We ran HSE06 ΔSCF on an N atom (bonded to 2 Al at 1.89 to 1.92 Å and 2 Ga at 1.94 to 1.96 Å; 1.9 Å from the defect's centre; 1.3 Å into the Al0.25Ga0.75N from the interface at the metal face (0001) of Al0.25Ga0.75N) at an Al dangling bond (backed by three N) (charge 0; spin moment 1 μB; 0.7 Å into the Al0.25Ga0.75N from the interface at the metal face (0001) of Al0.25Ga0.75N) in a stack of Al$_{0.25}$Ga$_{0.75}$N with Si$_{3}$N$_{4}$ films on its polar faces (remark: atoms' shifts narrowly missed their lab check; one small model of the interface; the mean of any spin-split line) and found that its E$_{B}$(N 1s) − ⟨E$_{B}$⟩(N 1s inside defect-free Al$_{0.25}$Ga$_{0.75}$N) is -0.18 eV.
When N incorporated on the Se sublattice neighboring Cl incorporated on the Se sublattice in 2H-tungsten diselenide (2H polytype, at the measured lattice, charge 0, atom: N with 3 W at 2.00 Å, part of the defect) is calculated with r2SCAN ΔSCF (remark: such values missed their lab check), the N 1s XPS chemical shift vs. N on the Se site (q = -1) is 0.64 eV, the initial-state contribution to the N 1s core-level shift relative to substitutional N on the Se site in charge state -1 is 0.59 eV and the final-state contribution to the N 1s core-level shift relative to N on the Se site in charge state -1 is 0.05 eV.
When an N atom (bonded to 2 C and Si, and to Al of the surface; one of 2 alike) of intact adsorbed SiH2(NEt2)2 on Al$_{2}$O$_{3}$(0001) (α phase, clean surface) (0.73 nm⁻² coverage) is calculated with PBEsol ΔSCF on r2SCAN+rVV10 geometries (remark: not checked against measurements; partly dissociated, with a bond stretched by over 18%), the core-level N 1s binding-energy shift (relative to N bonded to 2 C and Si in gaseous SiH2(NEt2)2) is -0.14 eV.
When an N atom (in C8H23N4Ti; bonded to 2 C and Ti) of reacted Ti(NMe2)4 (split into C8H23N4Ti (on W) and H (on W)) on bare W(110) (coverage 0.88 per nm²) is calculated with RPBE ΔSCF on r2SCAN+rVV10 geometries (remark: not checked against measurements; other products may be lower; the hole is probably overscreened in this small cell; a charge-transfer final state, so the main line may lie higher), the Fermi-referenced N 1s BE plus the adsorbate-free surface's work function, minus the 1s BE of nitrogen bonded to 2 C and Ti in gas-phase TDMAT is 0.12 eV.
When an N atom (in C2H7N, which has no bond to the surface; bonded to H and 2 C) of reacted Sn(NMe2)4 (split into C6H18N3Sn (on Ru) and C2H7N (with H from the slab, with no bond to the surface)) on Ru(0001), with a full layer of H in fcc hollows (coverage 0.99 per nm²) is calculated with RPBE ΔSCF on r2SCAN+rVV10 geometries (remark: not checked against measurements; other products may be lower; a charge-transfer final state, so the main line may lie higher), the N 1s core-electron binding energy shift (ΔCEBE) relative to N attached to 2 C and one Sn in gaseous TDMASn, corrected by adding the work function of the surface without adsorbates is 0.29 eV.
We ran RPBE ΔSCF on r2SCAN+rVV10 geometries on an N atom (in C11H22HfN3; bonded to 2 C and Hf; one of 2 alike) of reacted HfCp(NMe2)3 (split into C11H22HfN3 (on Al and Ru) and H (on Ru)) on clean RuAl(110) (1.00 nm⁻² coverage) (remark: not checked against measurements; other products may be lower; the hole is probably overscreened in this small cell) and found that its N 1s CLS (ref.: N bonded to 2 C and Hf in HfCp(NMe2)3 gas, WF of adsorbate-free surface added) is -0.50 eV.
We ran r2SCAN ΔSCF on HSE06 geometries on the mean line of the regular N atoms inside the amorphous Si3N4 in a stack of GaN with Si$_{3}$N$_{4}$ films on its polar faces (remark: one small model of the interface; includes this model's interface dipole) and found that its N 1s binding energy shift relative to the average inside the GaN layer is 0.16 eV.
We ran r2SCAN ΔSCF on r2SCAN+rVV10 geometries on an N atom (in C6H17HfN2O; bonded to 2 C and Hf; one of 2 alike) of the adsorbed product of the step O-Hf(NEtMe)3* + H2O → O-Hf(NEtMe)2(OH)* + HNEtMe (earlier: Hf(NEtMe)4 binds at O-H and loses NEtMe as HNEtMe) on hydroxylated monoclinic HfO2(001), with 7.6 bridging OH per nm² (coverage 0.95 per nm²) (remark: not checked against measurements; the product may have lower forms) and found that its N 1s CLS (reference: N bound to 2 C and 1 Hf in gas-phase TEMAHf) is -0.50 eV, its N 1s core-level shift in the initial-state approximation, referenced to N bonded to 2 C and one Hf in the free Hf(NEtMe)4 molecule is 0.28 eV and its final-state contribution to the N 1s core-level shift relative to N bonded to 2 C and Hf in gas-phase Hf(NEtMe)4 is -0.78 eV.
When an N atom (bonded to 2 C and Hf, and to Ir of the surface; one of 2 alike) of intact adsorbed Hf(NMe2)4 on bare Ir(111) (coverage 0.98 per nm²) is calculated with PBEsol ΔSCF on r2SCAN+rVV10 geometries (remark: not checked against measurements), the binding-energy shift ΔE$_{B}$ of the N 1s level from that of N bound to 2 C and Hf in gaseous Hf[N(CH3)2]4 after addition of the adsorbate-free surface's work function φ is 0.70 eV.
When an N atom (in CH5AlN; bonded to 2 H and Al; accepting an H bond from O) of the adsorbed product of the step O-AlMe2* + NH3 → O-AlMe(NH2)* + CH4 (earlier: AlMe3 monomer binds at O-H and loses Me as CH4) on OH-terminated α-cristobalite SiO$_{2}$(101) bearing 4.9 single Si–OH groups per square nanometer (0.61 nm⁻² coverage) is calculated with PBEsol ΔSCF on r2SCAN+rVV10 geometries (remark: not checked against measurements; the product may have lower forms), the N 1s binding energy shift relative to N bonded to 3 H in gas-phase NH$_{3}$ is -1.51 eV.
We ran PBEsol ΔSCF on r2SCAN+rVV10 geometries on an N atom (in C2H6N; bonded to 2 C, and to Si of the surface) of reacted SiH3(NMe2) (split into SiH3 (on Si) and C2H6N (on Si)) on bare Si(100) in the p(2×2) buckled-dimer reconstruction (0.85 nm⁻² coverage) (remark: not checked against measurements; other products may be lower) and found that its core-level N 1s binding-energy shift (relative to N bonded to 2 C and Si in gaseous SiH3(NMe2)) is -1.18 eV.
We ran r2SCAN ΔSCF on r2SCAN+rVV10 geometries on an N atom (bonded to 2 C and Zr, and to Ga of the surface) of intact adsorbed Zr(NMe2)4 on clean amorphous InGaZnO$_{4}$ surface (0.86 nm⁻² coverage) (remark: not checked against measurements; one small patch, and a learned potential made the glass; partly dissociated, with a bond stretched by over 18%) and found that its ΔE$_{b}$(N 1s) vs. gas-phase Zr[N(CH3)2]4 (N bonded to 2 C and Zr) is 1.16 eV, its initial-state term of the N 1s BE shift against N bonded to 2 C and Zr in tetrakis(dimethylamido)zirconium(IV) vapour is 2.20 eV and its final-state (screening) part of the N 1s shift (relative to N bonded to 2 C and Zr in gaseous Zr(NMe2)4) is -1.04 eV.
We ran HSE06 ΔSCF on r2SCAN+rVV10 geometries on an N atom (in C6H6N; bonded to H and C, and to 3 Mg of the surface; donating 2 H bonds to O) of the adsorbed product of the step OH* + aniline → NHPh* + H2O on hydroxylated (111)-oriented MgO slab with 13.1 bridged OH groups per nm² (1.09 nm⁻² coverage) (remark: not checked against measurements; the product may have lower forms) and found that its ΔE$_{B}$(N 1s) relative to N bound to 2 H and C in aniline vapor is -5.21 eV.
We ran PBEsol ΔSCF on r2SCAN+rVV10 geometries on an N atom (in NH4, which has no bond to the surface; bonded to 4 H; donating 3 H bonds to O) of reacted NH3 (turned into NH4 (with H from the slab, with no bond to the surface)) on hydroxylated anatase TiO2(001), with 4.7 terminal OH per nm² (coverage 0.78 per nm²) (remark: not checked against measurements; the real surface's full reconstruction is left out; other products may be lower) and found that its N 1s binding energy shift relative to N bonded to 3 H in gas-phase NH$_{3}$ is 1.81 eV.
When an N atom (in C6H18HfN3; bonded to 2 C and Hf, and to Mo of the surface; one of 2 alike) of the adsorbed product of the step Hf(NMe2)4 → Hf(NMe2)3* + NMe2* on bare Mo(110) (coverage 0.89 per nm²) is calculated with RPBE ΔSCF on r2SCAN+rVV10 geometries (remark: not checked against measurements; the product may have lower forms), the binding-energy shift ΔE$_{B}$ of the N 1s level from that of N bound to 2 C and Hf in gaseous Hf[N(CH3)2]4 after addition of the adsorbate-free surface's work function φ is 0.24 eV.
We ran r2SCAN ΔSCF on HSE06 geometries on an N atom (bonded to 1 H at 1.02 Å and 3 Ga at 1.95 Å; 1.1 Å into the GaN from the interface at the N face (000-1) of GaN) in a stack of Al2O3 on GaN(0001) (remark: atoms' shifts narrowly missed their lab check; one small model of the interface; the glass has partly ordered) and found that its N 1s binding energy shift relative to the average inside the GaN layer is 0.94 eV.
We ran r2SCAN ΔSCF on r2SCAN+rVV10 geometries on an N atom (bonded to H, N and C, and to Cu of the surface) of intact adsorbed MeNHNH2 on pristine Cu(111) (1.14 nm⁻² coverage) (remark: not checked against measurements) and found that its core-level N 1s binding-energy shift (relative to N bonded to H, N and C in gaseous MeNHNH2, after adding the adsorbate-free surface's work function) is 0.07 eV, its initial-state part of the N 1s shift (relative to N bonded to H, N and C in gaseous MeNHNH2, after adding the adsorbate-free surface's work function) is 3.17 eV and its final-state (screening) part of the N 1s shift (relative to N bonded to H, N and C in gaseous MeNHNH2, after adding the adsorbate-free surface's work function) is -3.10 eV.
When an N atom (bonded to 2 Si at 1.62 to 1.63 Å with an angle of 127°; 0.0 Å from the defect's centre; 5.1 Å into the amorphous Si3N4 from the interface) at an N dangling bond (backed by two Si) (charge -1; 5.1 Å into the amorphous Si3N4 from the interface) in a stack of SiO2 on Si3N4 (model 2) is calculated with r2SCAN ΔSCF on HSE06 geometries (remark: atoms' shifts narrowly missed their lab check; one small model of the interface), the nitrogen 1s binding energy minus its average over the interior of the amorphous Si$_{3}$N$_{4}$ lacking the defect is -2.81 eV.
When an N atom (bonded to 2 C and Si) of intact adsorbed SiH(NMe2)3 on clean AlN(10$\bar{1}$0) (1.08 nm⁻² coverage) is calculated with HSE06 ΔSCF on r2SCAN+rVV10 geometries (remark: not checked against measurements; at best metastable, as a reacted form is lower), the shift in nitrogen 1s binding energy from that of nitrogen bonded to 2 C and Si in tris(dimethylamino)silane vapour is 1.40 eV.
We ran r2SCAN ΔSCF on Cu on B's site in BN (space group F-43m) (charge -2, atom: N with 3 B at 1.48 Å and 1 Cu at 1.83 Å, 1.8 Å from the defect) (remark: such values missed their lab check) and found that its N 1s XPS chemical shift relative to the defect-free host is -2.77 eV, its initial-state component of the nitrogen 1s XPS chemical shift, referenced to the defect-free host is -2.87 eV and its final-state contribution to the N 1s core-level shift relative to the perfect crystal is 0.10 eV.
We ran r2SCAN ΔSCF on a missing N atom neighboring Mg incorporated on the Ga sublattice in hexagonal gallium nitride (charge +2, atom: N with 3 Ga at 1.90 to 1.94 Å and 1 Mg at 1.97 Å, 2.0 Å from the defect) (remark: such values missed their lab check) and found that its N 1s XPS chemical shift relative to the defect-free host is 0.15 eV, its initial-state component of the nitrogen 1s XPS chemical shift, referenced to the defect-free host is 0.08 eV and its final-state contribution to the N 1s core-level shift relative to the perfect crystal is 0.07 eV.
We ran r2SCAN ΔSCF on N incorporated on the O sublattice neighboring C incorporated on the O sublattice in ordered Hf$_{0.5}$Zr$_{0.5}$O$_{2}$ (space group #7) (polar orthorhombic phase, Hf and Zr in alternate (001) planes, charge +1, on the O site with 2 Hf at 2.12 to 2.24 Å and 2 Zr at 2.15 to 2.26 Å and the O site with 2 Hf at 2.13 to 2.25 Å and 2 Zr at 2.13 to 2.26 Å, atom: N with 1 C at 1.32 Å, 2 Zr at 2.17 to 2.22 Å and 2 Hf at 2.39 to 2.71 Å, part of the defect) (remark: such values missed their lab check) and found that its N 1s XPS chemical shift vs. N on the O site (q = -1) is 2.84 eV, its initial-state contribution to the N 1s core-level shift relative to substitutional N on the O site in charge state -1 is 2.64 eV and its final-state contribution to the N 1s core-level shift relative to N on the O site in charge state -1 is 0.20 eV.
We ran r2SCAN ΔSCF on r2SCAN+rVV10 geometries on an N atom (bonded to H and 2 C, and to Ti of the surface) of intact adsorbed HNMe2 on clean C54-TiSi$_{2}$(001) slab (0.64 nm⁻² coverage) (remark: not checked against measurements; the thin slab distorts; the surface is metastable, as it has a lower form) and found that its core-level N 1s binding-energy shift (relative to N bonded to H and 2 C in gaseous HNMe2, after adding the adsorbate-free surface's work function) is -0.44 eV, its initial-state part of the N 1s shift (relative to N bonded to H and 2 C in gaseous HNMe2, after adding the adsorbate-free surface's work function) is 2.12 eV and its final-state (screening) part of the N 1s shift (relative to N bonded to H and 2 C in gaseous HNMe2, after adding the adsorbate-free surface's work function) is -2.56 eV.
We ran r2SCAN ΔSCF on HSE06 geometries on an N atom (bonded to 4 Si at 1.78 to 1.98 Å; 3.0 Å from the defect's centre; 1.8 Å into the amorphous Si3N4 from the interface) at an N vacancy (charge 0; spin moment 1 μB; 3.3 Å into the amorphous Si3N4 from the interface) in a stack of Si$_{3}$N$_{4}$/Si(001) stack (remark: atoms' shifts narrowly missed their lab check; one small model of the interface; the mean of any spin-split line) and found that its nitrogen 1s binding energy minus its average over the interior of the amorphous Si$_{3}$N$_{4}$ lacking the defect is 1.19 eV.